compound; space group; system; functional; remark; result
wurtzite AlN; P63mc; B on Al's site next to Mg on Al's site, charge 0, spin 1/2, about Cs symmetry, nucleus: N with 4 Al at 1.88 to 1.89 Å, 2.9 Å from the atom with the most spin, mean of 2 alike; r2SCAN on HSE06 geometries; in a test radical the isotropic part was over 25% off the all-electron value; "isotropic hyperfine parameter A_iso of ¹⁴N 4.55 MHz; dipolar hyperfine coupling T of ¹⁴N (A∥ = A_iso + 2T) 2.54 MHz"
BN; F-43m; O on N's site next to a vacancy of B, charge -1, spin 1/2, about Cs symmetry, nucleus: N with 3 B at 1.51 to 1.52 Å, with the most spin; PBEsol on HSE06 geometries; -; "isotropic hyperfine parameter A_iso of ¹⁴N 34.0 MHz; dipolar hyperfine coupling T of ¹⁴N (A∥ = A_iso + 2T) 23.6 MHz; ¹⁴N quadrupole coupling constant e²qQ/h 0.69 MHz; atomic spin population (Voronoi partitioning) 0.446 electrons"